Calculations on the (100) surface of V5Al3 (space group I-4m2) (9.2 Å film) with optPBE-vdW (remark: doubtful: it includes the strain energy of another functional's geometry) yield a surface energy of 2.25 J m-2. Calculations on Co5Ga6(001) surface (space group Immm) (6.0 Å thick film) with MACE-MPA-0 (machine-learned potential) yield a surface energy of 1.42 J m-2. With HSE06, we obtain for the (10-11) surface of Nb2W5 (space group R-3m) (7.6 Å film) (remark: doubtful: it includes the strain energy of another functional's geometry) a surface energy of 3.77 J m-2. Calculations on the (100) surface of Ta3TiC4 (space group I4/mmm) (6.6 Å film) with r2SCAN yield a surface energy of 1.66 J m-2. Calculations on Ge2HfO8Sn(100) surface (space group Imm2) (9.8 Å thick film) with r2SCAN yield a surface energy of 1.11 J m-2. With HSE06, we obtain for BeS2Zn(010) surface (space group Cm) (3.6 Å thick film) a surface energy of 0.37 J m-2. With HSE03, we obtain for Au5Pt(010) surface (space group Cmmm) (11.9 Å thick film) (remark: doubtful: it includes the strain energy of another functional's geometry) a surface energy of 1.01 J m-2. Calculations on CuGaO4Sn2(100) surface (space group C2/m) (16.9 Å thick film) with r2SCAN yield a surface energy of 0.26 J m-2. With HISS+SOC, we obtain for the (110) surface of LiInF3 (space group P-1) (8.8 Å film) (remark: doubtful: it includes the strain energy of another functional's geometry) a surface energy of 1.05 J m-2. With PBEsol, we obtain for Ge4MnSe5(110) surface (space group I4) (12.3 Å thick film) a surface energy of 0.34 J m-2. Calculations on GaHf2N(11-20) surface (space group R-3m) (7.9 Å thick film) with PBEsol yield a surface energy of 2.14 J m-2. Calculations on Ir5Rh4(100) surface (space group I4/mmm) (12.1 Å thick film) with r²SCAN+SOC (remark: doubtful: it includes the strain energy of another functional's geometry) yield a surface energy of 2.79 J m-2. With r²SCAN+SOC, we obtain for Ag2Ca2Ge2La(11-20) surface (space group R-3m) (6.8 Å thick film) (remark: doubtful: it includes the strain energy of another functional's geometry) a surface energy of 0.93 J m-2. Calculations on CMgN2(110) surface (space group I-42d) (15.8 Å thick film) with HSE06 (remark: doubtful: the cells may differ in a second way, such as a distortion that only some of them made, so their differences needn't come from the stated change) yield a surface energy of 0.37 J m-2. Calculations on AlGa4N3P2(100) surface (space group C2) (3.8 Å thick film) with HSE06 (remark: doubtful: it includes the strain energy of another functional's geometry) yield a surface energy of 1.63 J m-2. Calculations on SiV7(100) surface (space group I4/mmm) (6.3 Å thick film) with LDA (remark: doubtful: it includes the strain energy of another functional's geometry) yield a surface energy of 2.82 J m-2. Calculations on HfMgN2(10-10) surface (space group R-3m) (4.6 Å thick film) with GAM (remark: doubtful: it includes the strain energy of another functional's geometry) yield a surface energy of 2.71 J m-2. Calculations on IrSnU(10-10) surface (space group P-62m) (18.9 Å thick film) with LDA (remark: doubtful: it includes the strain energy of another functional's geometry) yield a surface energy of 1.68 J m-2. With MACE-MPA-0 (machine-learned potential), we obtain for ordered AlP0.5As0.5(110) surface (space group I-42d) (7.9 Å thick film) a surface energy of 0.73 J m-2. Calculations on F7Lu2Tl(100) surface (space group Cmmm) (6.9 Å thick film) with r²SCAN+SOC (remark: doubtful: it includes the strain energy of another functional's geometry) yield a surface energy of 0.50 J m-2. With SevenNet-0 (machine-learned potential), we obtain for orthorhombic ClO4Tl(001) surface (11.2 Å thick film) a surface energy of 0.05 J m-2. With HSE06, we obtain for F3InMn(100) surface (space group C2/m) (16.2 Å thick film) (remark: not the ground state) a surface energy of 0.19 J m-2. With PBEsol, we obtain for In2Te3(10-11) surface (space group R-3c) (9.2 Å thick film) a surface energy of 0.05 J m-2. Calculations on the (010) surface of Sc5ZrP6 (space group C2/m) (5.6 Å film) with BEEF-vdW (remark: doubtful: it includes the strain energy of another functional's geometry) yield a surface energy of 1.62 J m-2. With LDA, we obtain for Cu5ScY4(110) surface (space group P4/mmm) (7.2 Å thick film) (remark: doubtful: it includes the strain energy of another functional's geometry) a surface energy of 1.36 J m-2. With LDA, we obtain for Au2NiZn3(110) surface (space group P4/mmm) (8.5 Å thick film) (remark: doubtful: it includes the strain energy of another functional's geometry) a surface energy of 1.85 J m-2. Calculations on CoRuTaZn(110) surface (space group F-43m) (8.5 Å thick film) with SevenNet-0 (machine-learned potential) yield a surface energy of 1.68 J m-2. With MACE-MPA-0+D3(BJ) (machine-learned potential), we obtain for AsCuIn2S2(100) surface (space group I-4m2) (8.1 Å thick film) a surface energy of 0.61 J m-2. Calculations on NO3Sc3(010) surface (space group P21/m) (4.7 Å thick film) with MACE-MPA-0 (machine-learned potential) yield a surface energy of 1.66 J m-2. With r²SCAN+D3(BJ)-ATM, we obtain for CuGaZr(11-20) surface (space group P-6m2) (8.3 Å thick film) (remark: doubtful: it includes the strain energy of another functional's geometry) a surface energy of 2.26 J m-2. Calculations on InO3Si(11-20) surface (space group P-31m) (9.5 Å thick film) with SevenNet-l3i5 (machine-learned potential) yield a surface energy of 0.85 J m-2. With HSE06, we obtain for BaIn2Y(110) surface (space group P4/mmm) (8.3 Å thick film) (remark: doubtful: it includes the strain energy of another functional's geometry) a surface energy of 0.60 J m-2.